r2SCAN+rVV10 run on amorphous SiO2 with 4.1 OH per nm², reaction O-[C5H13O2Si]* + Hf(MeCp)2Me(OMe) → O-Hf(MeCp)2(OMe)* + [C5H13O2Si]Me (Hf(MeCp)2Me(OMe) = methoxo(methyl)bis(methylcyclopentadienyl)hafnium) at a full inhibitor layer of trimethoxy(propyl)silane (bound by Si(nPr)(OMe)3 + H* → SiC5H13O2* + CH4O; 2.8 per nm²), less one molecule per cell,, 1.45 nm² cell (remark: a spectator ligand has slipped on or left its metal; an unconfirmed saddle; one patch of a glass that a learned potential made; the slab has a lower form) finished: transition-state Bader charge of the reacting O atom = -1.61 e, transition-state Bader charge of the reacting Si atom = 3.11 e, transition-state Bader charge of the reacting Hf atom = 2.43 e, transition-state Bader charge of the reacting C atom = -0.79 e